DFT results

We ran r2SCAN with hybrid band edges on amorphous Lu0.7Zr0.3O1.65 on 4H-SiC (remark: a learned potential made the glass) and found that its hole injection barrier is 2.195 eV.
We ran HSE06+SOC on the interface of Al₀.₃₇₅Ga₀.₆₂₅As₀.₅P₀.₅ with Ge, strained to Ge (110) and found that its valence band lineup (first layer measured from the second layer) is -1.001 eV, its computed bandgap of the first layer is 1.969 eV and its computed bandgap of the second layer is 0.716 eV.
We ran r2SCAN on a PdZr gate on a-HfO₂ (remark: a learned potential made the glass; this method failed a lab check: effective work function on HfO₂) and found that its EWF is 3.499 eV.
We ran r2SCAN with HSE06 band edges on a BePd contact on 6H-SiC (0001) (remark: this method failed its lab check) and found that its Φ_Bn is 1.37 eV and its Φ_Bp is 1.54 eV.